First-principles data

Calculations on Hf$_2$FeCo$_3$Si$_4$ in P-4m2 with r²SCAN yield a density ρ of 8.86 g/cm³, a signed distance to the hull of all other phases (positive above) of 17 meV per atom, a cohesion energy of 5.66 eV per atom and a N(E$_F$) of 0.38 per eV per atom.
Calculations on SrLa$_3$Co$_3$C$_3$ in Pmmm with r²SCAN yield a density ρ of 5.59 g/cm³, a cohesion energy of 5.19 eV per atom and a N(E$_F$) of 0.51 per eV per atom.